First-principles data

## gaseous CrOF3⁻, anion of: trifluorooxochromium
ωB97M-V//ωB97X-D3(BJ) results
ground-state spin multiplicity: 3

## gaseous GeCl2(OMe), name: dichloro(methoxo)germanium
PBE0-D3(BJ)//ωB97X-D3(BJ) results
remark: not checked against measurements
vertical ionization energy: 9.14 eV
adiabatic ionization energy: 8.06 eV
vertical electron affinity: 2.36 eV
adiabatic electron affinity: 3.41 eV
anion vertical detachment energy: 4.18 eV

## pristine (001) facet of monoclinic-phase WO3, ordered monolayer of the carboxylic acid C3H6O2 (R-COOH → RCOO* + H*, R = ethyl, H* on a surface anion), molecular coverage 1.84 nm⁻², 1 per periodic cell
optB88-vdW on rev-vdW-DF2 geometries results
remark: this kind of calculation missed its lab check; such changes were mostly too negative; protons moved, so the layer isn't quite the equation's product
change in work function on coating (the step in the vacuum level, with no band bending): -1.43 eV

## Ru (P63/mmc), under a constant hydrostatic tension of 2 GPa, in shear on (0001) along [1-100], other stresses relaxed, stress and strain counted from the hydrostatic state
DFT-r2SCAN results
volume change (at 1.4% shear strain): 0.0 %
volume change (at 3.5% shear strain): 0.1 %
volume change (at 7% shear strain): 0.3 %
volume change (at 10.5% shear strain): 0.7 %
volume change (at 12.2% shear strain): 0.8 %
volume change (at 14% shear strain): 1.1 %